Within r²SCAN+rVV10, Ta₃IrBa₃RbCsO₁₃ (Cmcm) is found to have a net spin moment of 0.00 Bohr magnetons per atom.
WVNaRb₄O₄F₈ (Pmm2) was studied in r²SCAN+rVV10, where its net spin moment equals 0.00 Bohr magnetons per atom.
Within r²SCAN+rVV10, ScZrBi2 (Pnnm) is found to have a net spin moment of 0.00 Bohr magnetons per atom.
Within r2SCAN, Ga₂MnS₄ (I4̄) is found to have a net spin moment of 0.00 Bohr magnetons per atom.
Bi₂SF₄ (C2/m) was studied in r²SCAN+rVV10, where its net spin moment equals 0.00 Bohr magnetons per atom.
CaTi3O5 (P21/m) was studied in r²SCAN+U, where its net spin moment equals 0.00 Bohr magnetons per atom.
SnNi₂Sc₂Te (I4̄2d) was studied in r²SCAN+rVV10, where its net spin moment equals 0.00 Bohr magnetons per atom.
Within HSE06, CdCa₄O₅ (R3̄m) is found to have a net spin moment of 0.00 Bohr magnetons per atom.